Calculated properties

Within MACE-MPA-0 (machine-learned potential), ScAl₂N₃ in P-6m2 (+0.75% [1-100] uniaxial strain) is found to have a volume of 11.1 Å^3/atom. molybdenum triboride in R-3m was studied in SCAN+rVV10, where its calculated band gap equals 0.00 eV. CdZn4Se4Te in Cm was studied in LDA, where its volume equals 23.9 Å^3/atom. Within GGA-PBEsol, AgCu₅ in P4/mmm (+1.5% [110] uniaxial strain) is found to have a calculated band gap of 0.00 eV. HfPtZn in Cmcm was studied in r²SCAN, where its density of states within about 0.2 eV of the Fermi energy equals 0.380 states/eV per atom, its isotropically averaged Drude plasma energy equals 4.209 eV and its ⟨ρλ⟩ (orientational average) equals 16.09 10⁻¹⁶ Ω m². Within r²SCAN, brownmillerite Sr₂In₂O₅ (-2.4% (100) biaxial strain) is found to have a calculated minimum direct band gap of 1.328 eV. YCuZnAl₂ in I4mm was studied in LDA, where its E_form equals -0.47 eV per atom. B2 rhodium aluminide in Pm-3m was studied in GGA-PBEsol, where its density of states within about 0.2 eV of the Fermi energy equals 0.274 states/eV per atom, its Fermi-surface average of v_F equals 4.911 10⁵ m/s, its Voigt–Reuss–Hill shear modulus equals 100.2 GPa, its VRH Young's modulus equals 259.8 GPa, its second-order elastic constant C11 equals 314.9 GPa and its second-order elastic constant C12 equals 162.0 GPa. Within r2SCANh, SrCaHgGe in I-4m2 (remark: doubtful) is found to have an energy relative to the composition-weighted average of Sr₂HgGe and Ca₂HgGe in their Fm-3m forms of 11.04 meV atom⁻¹. TiAu₅ in Cmmm (20 GPa) was studied in r²SCAN (remark: without LO-TO splitting), where its ω_max(Γ) equals 251 cm-1. Within vdW-DF-cx, Zr₃Se₅Te in P3m1 (remark: doubtful: it includes the strain energy of another functional's geometry) is found to have an E_form of -1.34 eV per atom. Within r2SCAN+SOC, PdCu2Sn4 in R-3m is found to have a density of states within about 0.2 eV of the Fermi energy of 0.349 states/eV per atom. Within HSE12s, B₂AsSb in R3m (+3% [1-100] uniaxial strain) is found to have a calculated minimum direct band gap of 1.639 eV. Within r²SCAN, Pb₃SnS₂Se₂ in Cmmm (6 GPa) is found to have a volume of 25.1 Å^3/atom. InMnVH₆ in P312 was studied in GGA-PBEsol, where its incompressibility equals 48 GPa. Al4NP2Sb in P-4m2 (+1.6% biaxial strain in the (110) plane, other dimensions held) was studied in HSE06 (remark: without LO-TO splitting), where its ω_max(Γ) equals 494 cm-1. Zr₅TaIr₂ in P-4m2 (same cell size and shape as Ti₅TaIr₂) was studied in LDA, where its density of states within about 0.2 eV of the Fermi energy equals 0.842 states/eV per atom. Within r²SCAN, Fr₄Na₄TeSe₃ in I4mm is found to have a harmonic mean of the directional hole effective masses of 1.077 m0, a Γ-point frequency of the computational cell's topmost phonon branch of 199.2 cm-1 and an energy relative to the composition-weighted average of FrNaTe and FrNaSe in their P4/nmm forms of 8.665 meV atom⁻¹. BaSn₂N₂ in R-3m was studied in LDA, where its E_form equals -0.50 eV per atom. Within HSE06, Zn₄SSe₂Te in P-4m2 is found to have a calculated minimum direct band gap of 2.161 eV. HfCr₅Ga₂ in P-4m2 was studied in GGA-PBEsol, where its second-order elastic constant C33 equals 343.3 GPa, its second-order elastic constant C44 equals 69.49 GPa, its Poisson's ratio (Voigt–Reuss–Hill average) equals 0.291, its v_L (polycrystal) equals 5.805 km/s, its v_t (polycrystal) equals 3.150 km/s and its elastic Debye temperature θ_D equals 445.6 K. Within HSE06, CrIr2 in Fmmm is found to have a calculated band gap of 0.00 eV. Ti2HfBi in P4/mmm was studied in MS-B86bl, where its E_form equals -0.15 eV per atom. Within LDA, Tl₂Ga₂Se₃Te in R3m (+2.4% (0001) biaxial strain) is found to have a calculated minimum direct band gap of 0.260 eV.